At the G0W0@ωB97X-D3(BJ)//ωB97X-D3(BJ) level, gaseous Rh(MeCp)(cod) (name: (1,5-cyclooctadiene)(methylcyclopentadienyl)rhodium) (remark: not checked against measurements) shows an electron binding energy of occupied level 25, numbered downward from the highest with degenerate levels taken together of 21.7 eV, an electron binding energy of occupied level 26, numbered downward from the highest with degenerate levels taken together of 22.3 eV, an electron binding energy of occupied level 27, numbered downward from the highest with degenerate levels taken together of 23.8 eV, an electron binding energy of occupied level 28, numbered downward from the highest with degenerate levels taken together of 25.5 eV and an electron binding energy of occupied level 29, numbered downward from the highest with degenerate levels taken together of 26.8 eV.